DFT results

transition-state theory on optB88-vdW//r²SCAN+rVV10 (no better than guessing on published processes) run on clean TiN(100) versus NH2/NH-terminated amorphous Si3N4 (4.3 and 4.3 nm⁻², respectively), initial uptake of MoF6 after the inhibitor butanethiol (100 Pa; a layer with a one-molecule gap in each cell wherever it stays), precursor partial pressure 10 Pa (remark: r2SCAN+rVV10 missed its lab check on sticking probabilities; first steps on ideal surfaces, not a film's selectivity; one patch of a glass that a learned potential made; the slab has a lower form; this approach missed its lab check on selectivity; uptake on TiN(100) is rough) finished: log10 of the uptake rate on TiN(100) over that on Si3N4 (250 °C) = 0.5, log10 of the uptake rate on TiN(100) over that on Si3N4 (400 °C) = 1.8